Calculated properties

We ran ωB97X-D3(BJ) on the product complex of the gas-phase abstraction MoH2Cp2 + F → MoHCp2 + HF (multiplicity = 2) and found that its r_Mo–H (bond cleaved in the reaction) is 2.52 Å, its Mo-H MBO (bond broken on reaction) is 0.07, its F–H distance (bond formed in the reaction) is 0.96 Å and its F-H MBO (bond formed on reaction) is 0.89.